{"compound": "3-layer MoSe2 slab with the stacking sequence AbA BcB AbA", "system": "stacking read from the bottom up, capitals denote anions, doped in a symmetric double-gate geometry, carrier temperature 300 K, ions clamped, steps taken as upper minus lower vacuum after extrapolating each to halfway between the outermost atomic planes", "method": "r2SCAN+rVV10", "remark": "this method missed its lab check", "electrostatic potential step Δφ at a 2D hole density of 3×10¹³ cm⁻² [mV]": 0.0, "electrostatic potential step Δφ at a 2D hole density of 1×10¹³ cm⁻² [mV]": 0.0, "electrostatic potential step Δφ at a 2D hole density of 0.3×10¹³ cm⁻² [mV]": 0.0, "potential step at zero carrier density [mV]": 0.0, "ΔV at ne = 0.3×10¹³ cm⁻² [mV]": 0.0, "ΔV at ne = 1×10¹³ cm⁻² [mV]": 0.0}
{"compound": "a 4-layer stack of WSe2 in AbA BcB CaC AbA stacking", "system": "sites lettered from the bottom, anions in capitals, doped by two symmetric gates, carriers at 300 K, atoms held fixed, steps are vacuum above minus below, each extrapolated to the plane midway between the outermost atoms", "method": "rev-vdW-DF2 with spin-orbit coupling", "remark": "the same calculation in r2SCAN+rVV10 missed its lab check", "electrostatic potential step Δφ at a 2D hole density of 3×10¹³ cm⁻² [mV]": -22.1, "electrostatic potential step Δφ at a 2D hole density of 1×10¹³ cm⁻² [mV]": -62.3, "electrostatic potential step Δφ at a 2D hole density of 0.3×10¹³ cm⁻² [mV]": -119.0, "potential step at zero carrier density [mV]": -159.3, "ΔV at ne = 0.3×10¹³ cm⁻² [mV]": -137.6, "ΔV at ne = 1×10¹³ cm⁻² [mV]": -95.8}